Calculated properties

| Compound | System | Functional | Remark | Electric quadrupole coupling constant C_Q of the O-17 nucleus [MHz] |
|---|---|---|---|---|
| InGaZnO4 in the amorphous state | O atom (bonded to 1 In, 1 Ga and 2 Zn at 1.95 to 2.17 Å), defect-free, quenched sample 7 | r²SCAN with semicore states | such values missed their lab check; a learned potential made the glass | 1.79 |